According to r2SCAN+U, FeAuF6 (space group R-3) (at 300 K) has a frequency below which heat is carried in 100 nm grains (50%) of 56 cm-1 and a frequency below which heat is carried in 100 nm grains (90%) of 144 cm-1.
According to r2SCAN+rVV10, ordered CrSe₁.₅S₀.₅ (space group P3m1) (for T = 300 K) has a frequency below which heat is carried in 100 nm grains (50%) of 82 cm-1 and a frequency below which heat is carried in 100 nm grains (90%) of 131 cm-1.
According to r2SCAN+rVV10, β-rhenium tetrachloride (for T = 300 K) has a frequency below which heat is carried in 100 nm grains (50%) of 34 cm-1 and a frequency below which heat is carried in 100 nm grains (90%) of 92 cm-1.
At the DFT (r2SCAN) level, Ca₂ScNbO₆ (calcium scandium niobium oxide) (space group P2₁/c) (for T = 300 K) shows a frequency below which heat is carried in 100 nm grains (50%) of 98 cm-1 and a frequency below which heat is carried in 100 nm grains (90%) of 293 cm-1.
According to DFT (r2SCAN), YSb₃O₉ (space group P2₁/m) (for T = 300 K) has a frequency below which heat is carried in 100 nm grains (50%) of 94 cm-1 and a frequency below which heat is carried in 100 nm grains (90%) of 216 cm-1.
At the DFT (r2SCAN) level, CuSc₅S₈ (copper scandium sulfide) (space group F4̄3m) (for T = 300 K) shows a frequency below which heat is carried in 100 nm grains (50%) of 59 cm-1 and a frequency below which heat is carried in 100 nm grains (90%) of 157 cm-1.
At the DFT (r2SCAN) level, tungsten digermanide (space group Pnma) (for T = 600 K) shows a frequency below which heat is carried in 100 nm grains (50%) of 104 cm-1 and a frequency below which heat is carried in 100 nm grains (90%) of 183 cm-1.
At the DFT (r2SCAN) level, gasparite-(La) (lanthanum arsenate) (for T = 300 K) shows a frequency below which heat is carried in 100 nm grains (50%) of 64 cm-1 and a frequency below which heat is carried in 100 nm grains (90%) of 354 cm-1.
According to r2SCAN+rVV10, Ba6P3O (space group Cmc21) (at 300 K) has a frequency below which heat is carried in 100 nm grains (50%) of 30 cm-1 and a frequency below which heat is carried in 100 nm grains (90%) of 75 cm-1.
At the r2SCAN+U level, La2CoMnO6 (space group R-3) (at 600 K) shows a frequency below which heat is carried in 100 nm grains (50%) of 117 cm-1 and a frequency below which heat is carried in 100 nm grains (90%) of 484 cm-1.
According to DFT (r2SCAN), YbCuW₂O₈ (ytterbium copper tungsten oxide) (space group P2/c) (for T = 300 K) has a frequency below which heat is carried in 100 nm grains (50%) of 56 cm-1 and a frequency below which heat is carried in 100 nm grains (90%) of 276 cm-1.
According to DFT (r2SCAN), beryllium oxide (space group P4₂/mnm) (for T = 300 K) has a frequency below which heat is carried in 100 nm grains (50%) of 334 cm-1 and a frequency below which heat is carried in 100 nm grains (90%) of 530 cm-1.
At the DFT (r2SCAN) level, AgAuF4 (space group I4/mcm) (at 300 K) shows a frequency below which heat is carried in 100 nm grains (50%) of 40 cm-1 and a frequency below which heat is carried in 100 nm grains (90%) of 141 cm-1.
According to DFT (r2SCAN), ScNaSi₂O₆ (space group C2/c) (for T = 600 K) has a frequency below which heat is carried in 100 nm grains (50%) of 138 cm-1 and a frequency below which heat is carried in 100 nm grains (90%) of 577 cm-1.
At the DFT (r2SCAN) level, SrGeS₂ (space group Pm) (for T = 300 K) shows a frequency below which heat is carried in 100 nm grains (50%) of 66 cm-1 and a frequency below which heat is carried in 100 nm grains (90%) of 158 cm-1.
At the DFT (r2SCAN) level, LiNbO3-type magnesium metastannate (for T = 600 K) shows a frequency below which heat is carried in 100 nm grains (50%) of 102 cm-1 and a frequency below which heat is carried in 100 nm grains (90%) of 264 cm-1.